Q: What does r2SCAN give for an H atom in an interstitial position near the boundary between orthorhombic HfO2(100) and amorphous SiO2 (2.8 Å into the amorphous SiO2 from interface 2, bonded to 1 O at charge +1, bonded to 1 Hf + 1 Si at charge -1, Fermi level at the VBM of orthorhombic HfO2, against H2 molecules) (remark: one site in one model; not checked against measurements)?
A: The ΔE_f, charge state 0 is 2.20 eV.

Task: estimate the PBEsol on HSE06 geometries result for a substitutional Cd impurity (Cd_C) in C (Fd-3m, #227) (charge -1, spin 1/2, about C3v symmetry, nucleus: Cd with 12 C at 1.90 to 2.60 Å, part of the defect, 1.94 Å from the atom with the most spin) (remark: a mean over unlike nuclei or directions).
Answer: Voronoi atomic spin population ρ 0.124 electrons

Q: What does TASK give for O at an interstitial site near the interface between HfO2/SiO2 and strained Si0.5Ge0.5(001) (in-plane lattice parameter of Si) (0.1 Å deep in a-SiO2 from interface 1 (top (001) surface of Si0.5Ge0.5), bonded to 2 Si at q = 0, to 2 Si at q = -2) (remark: one site in one model; one charge is only metastable; the defect moves or rebonds away from this site; not converged with the cell's size; the same calculation in HSE06 missed its lab check)?
A: The 0/-1 CTL relative to the Si0.5Ge0.5 VBM is 1.71 eV, the 0/-2 CTL relative to the Si0.5Ge0.5 VBM is 1.27 eV and the -1/-2 CTL relative to the Si0.5Ge0.5 VBM is 0.83 eV.

Q: What does r2SCAN give for AlN(0001) (P63mc, #186) (wurtzite, 19.9 Å thick slab, stepped cleavage in a 6.21 × 6.21 Å surface cell with a 60° cell angle, N atom 1.02 Å beneath the topmost atom of one of the two surfaces) (remark: may depend on the slab's thickness)?
A: The Bader charge is -2.36 e and the minimum N-Al distance is 1.775 Å.

Q: What does rev-vdW-DF2//r²SCAN+rVV10 give for the reaction ZrI4* → Zr vacancy + ZrI4(g) at a top Zr atom (originally bonded to 6 F; already out on the surface, 6.4 Å from its lattice site) on fluorinated m-ZrO2(-111), F areal density 18.0 × 10¹⁴ cm⁻² (restructured surface, 1.33 nm² supercell) (remark: not checked against measurements; a state may be metastable; includes a rearrangement of the surface; the surface has many rebuilt forms, and lower ones may exist; the surface is metastable, as it has a lower form)?
A: The desorption energy of the volatile etch product is 1.66 eV.

Q: What does PBEsol on rescaled r²SCAN geometries give for a freestanding 2.94 nm (11-20) film of TaN (P-6m2, #187) (20-layer slab)?
A: The density of states at the Fermi level is 0.149 states/(eV atom).

Task: estimate the optB86b-vdW on r²SCAN geometries result for Mo on Si's site in Ni3Si (Pm-3m) (rich limits set by the pure elements or spontaneous vacancies, ignoring other compounds) (remark: not checked against measurements).
Answer: defect formation energy of dissolved Mo, Ni-rich chemical potentials, bulk Mo reference -0.01 eV and defect formation energy of dissolved Mo, Si-rich chemical potentials, bulk Mo reference 1.80 eV

Q: What does r²SCAN on HSE06 geometries give for the F-F pair (F_O–F_O) in θ-Al2O3 (charge -1, spin 1/2, on the O site with 3 Al at a mean 1.83 Å and the O site with 3 Al at a mean 1.79 Å, about C1 symmetry, nucleus: Al with 5 O at 1.88 to 2.04 Å, 2.86 Å from the atom with the most spin)?
A: The aluminum-27 nuclear quadrupole coupling eQV_zz/h is -5.00 MHz and the Voronoi atomic spin population ρ is 0.243 electrons.